m-HfO₂, Hf vacancy defect (VHf), net spin 0 μB at charge 0 and 1 μB at charge -1 by HSE06 + one-dimensional multiphonon theory (remark: a lower electronic state was found; the carrier changes its orbital on the way; one vibration describes it poorly; the host also self-traps holes; other routes probably dominate; such values missed their lab check badly, and real capture can be far faster) -> hole capture cross section by direct multiphonon emission at room temperature for the defect in charge state -1 3.6e-15 cm², hole capture cross section by direct multiphonon emission at 150 K for the defect in charge state -1 4.6e-15 cm², hole capture cross section by direct multiphonon emission at 450 K for the defect in charge state -1 3.2e-15 cm², direct multiphonon rate coefficient for hole capture at room temperature into the defect with initial charge q = -1 2.4e-08 cm³/s, local Arrhenius activation energy of the cross-section for capturing a hole at charge -1, near 300 K -0.01 eV
the gas-phase dissociative ionization e⁻ + Hf(NH2)2(NMe2)2 → Hf(NH2)2(NMe2)⁺ + NMe2 + 2 e⁻ by PBE0-D3(BJ)//ωB97X-D3(BJ) (remark: not checked against measurements) -> thermochemical threshold at 0 K 9.47 eV
SiCl₃⁺ + ZrCl₃ + 2e⁻ fragmentation channel of gas-phase Zr(SiCl₃)Cl₃ under electron impact by ωB97M-V//ωB97X-D3(BJ) (remark: not checked against measurements) -> thermochemical threshold at 0 K 10.21 eV
gas-phase dissociative ionization e⁻ + iPrCpH → iPrCp + H⁺ + 2 e⁻, parent molecule: 1-isopropylcyclopentadiene by r2SCAN-D4//ωB97X-D3(BJ) -> thermochemical threshold at 0 K 16.81 eV
H₂ on clean Co(0001), coverage 1.19 per nm², intact by r2SCAN+rVV10 (remark: partly dissociated, with a bond stretched by over 18%; at best metastable, as a reacted form is lower in r2SCAN+rVV10) -> net Bader charge of the adsorbate -0.08 e, change in work function on adsorption (ΔΦ) -0.30 eV, unsigned net spin moment of the adsorbate by Hirshfeld population analysis 0.04 μB
the gas-phase dissociative ionization e⁻ + As2H4 → AsH2⁺ + AsH2 + 2 e⁻, parent molecule: diarsane by B2GP-PLYP-D3(BJ)//ωB97X-D3(BJ) (remark: this method's mean absolute error is over its lab check's limit) -> thermochemical threshold at 0 K 11.37 eV
OH-terminated amorphous Al₂O₃ (7.2 OH nm⁻²), MoO2Cl2 adsorbed on a full inhibitor layer of 1,3-diisopropylimidazol-2-ylidene (bound by IiPr → IiPr*; 0.9 per nm²), 1.11 nm² cell by r2SCAN+rVV10 (remark: not checked against measurements; one patch of a glass that a learned potential made; the slab has a lower form) -> energy change on adsorption of the intact molecule (negative if bound) -1.76 eV
zincblende BP in F-43m, no. 216, substitutional Cr on the B site (CrB), neutral, 3 unpaired electrons by GGA-PBEsol (remark: rough, as its electronic state depends on the k-points; sensitive to a small gap between the defect's levels) -> on-site force constant of Cr along the softest direction 15.8 eV/Å², middle eigenvalue of the on-site force-constant matrix of Cr 15.8 eV/Å², on-site force constant of Cr along the stiffest direction 22.0 eV/Å²